r²SCAN+rVV10 run on Na2RbCs3As2 (P3m1) finished: elastic shear modulus = 8.5 GPa, E-modulus = 21.4 GPa, Poisson's ratio σ = 0.26, calculated density = 3.71 g cm⁻³, bulk modulus B = 14.1 GPa, universal anisotropy index A^U = 0.47
DFT-r2SCAN run on InPd7As2 (I4/mmm) finished: elastic shear modulus = 41.6 GPa, E-modulus = 114 GPa, Poisson's ratio σ = 0.38, calculated density = 10.2 g cm⁻³, bulk modulus B = 154 GPa, universal anisotropy index A^U = 0.39
r²SCAN+rVV10 run on GaGeAsSe (P3m1) finished: elastic shear modulus = 21.4 GPa, E-modulus = 52.8 GPa, Poisson's ratio σ = 0.23, calculated density = 5.03 g cm⁻³, bulk modulus B = 24.2 GPa, universal anisotropy index A^U = 4.5
DFT-r2SCAN run on Au3Pd2La (Imm2) finished: elastic shear modulus = 42.9 GPa, E-modulus = 116 GPa, Poisson's ratio σ = 0.35, calculated density = 13.5 g cm⁻³, bulk modulus B = 129 GPa, universal anisotropy index A^U = 0.47
r²SCAN+rVV10 run on CuNd2CsSe4 (Cmcm) finished: elastic shear modulus = 25.9 GPa, E-modulus = 66.0 GPa, Poisson's ratio σ = 0.27, calculated density = 5.80 g cm⁻³, bulk modulus B = 48.5 GPa, universal anisotropy index A^U = 0.39
r²SCAN+U run on TiMnLi4O6 (C2) finished: elastic shear modulus = 82.4 GPa, E-modulus = 201 GPa, Poisson's ratio σ = 0.22, calculated density = 3.67 g cm⁻³, bulk modulus B = 118 GPa, universal anisotropy index A^U = 0.97
r²SCAN+rVV10 run on CuTlSe (P4/nmm) finished: elastic shear modulus = 7.4 GPa, E-modulus = 20.8 GPa, Poisson's ratio σ = 0.40, calculated density = 8.61 g cm⁻³, bulk modulus B = 35.4 GPa, universal anisotropy index A^U = 4.2
r²SCAN+rVV10 run on YCa6Se8 (Fm-3m) finished: elastic shear modulus = 23.8 GPa, E-modulus = 60.9 GPa, Poisson's ratio σ = 0.28, calculated density = 3.92 g cm⁻³, bulk modulus B = 46.2 GPa, universal anisotropy index A^U = 1.1
DFT-r2SCAN run on Lu2Ba3O6 (I4/mmm) finished: elastic shear modulus = 42.4 GPa, E-modulus = 111 GPa, Poisson's ratio σ = 0.31, calculated density = 7.20 g cm⁻³, bulk modulus B = 96.2 GPa, universal anisotropy index A^U = 0.58
DFT-r2SCAN run on GaAuPdSc (F-43m) finished: elastic shear modulus = 13.0 GPa, E-modulus = 37.7 GPa, Poisson's ratio σ = 0.45, calculated density = 10.4 g cm⁻³, bulk modulus B = 130 GPa, universal anisotropy index A^U = 1.9
DFT-r2SCAN run on Zn7CaO8 (P3m1) finished: elastic shear modulus = 35.6 GPa, E-modulus = 98.2 GPa, Poisson's ratio σ = 0.38, calculated density = 5.24 g cm⁻³, bulk modulus B = 136 GPa, universal anisotropy index A^U = 0.04
DFT-r2SCAN run on LaPt4Zn6 (P-6m2) finished: elastic shear modulus = 31.8 GPa, E-modulus = 88.4 GPa, Poisson's ratio σ = 0.39, calculated density = 11.7 g cm⁻³, bulk modulus B = 134 GPa, universal anisotropy index A^U = 0.07
DFT-r2SCAN run on Zn4Y3Si4 (Immm) finished: elastic shear modulus = 63.5 GPa, E-modulus = 156 GPa, Poisson's ratio σ = 0.23, calculated density = 5.28 g cm⁻³, bulk modulus B = 94.2 GPa, universal anisotropy index A^U = 0.08
r²SCAN+rVV10 run on SnLa8Sb3Te4 (R-3m) finished: elastic shear modulus = 31.5 GPa, E-modulus = 79.8 GPa, Poisson's ratio σ = 0.27, calculated density = 6.33 g cm⁻³, bulk modulus B = 57.0 GPa, universal anisotropy index A^U = 2.1
DFT-r2SCAN run on InNiSm (P-62m) finished: elastic shear modulus = 29.6 GPa, E-modulus = 79.9 GPa, Poisson's ratio σ = 0.35, calculated density = 8.64 g cm⁻³, bulk modulus B = 88.2 GPa, universal anisotropy index A^U = 1.3
DFT-r2SCAN run on Ga6InMg6 (Immm) finished: elastic shear modulus = 13.9 GPa, E-modulus = 38.2 GPa, Poisson's ratio σ = 0.38, calculated density = 4.35 g cm⁻³, bulk modulus B = 51.8 GPa, universal anisotropy index A^U = 0.16